Calculated properties

## monocation [AlCl(OH)(H2O)4]⁺ in water solution, octahedrally coordinated, singlet spin state
ωB97M-V/SMD//B3LYP-D4 with no outer waters results
bond order between aluminum and chlorine from Wiberg analysis: 0.65
Al–OH Wiberg bond index: 0.59
WBI_min(Al–OH2): 0.31
Al–H₂O Wiberg bond order (highest value): 0.33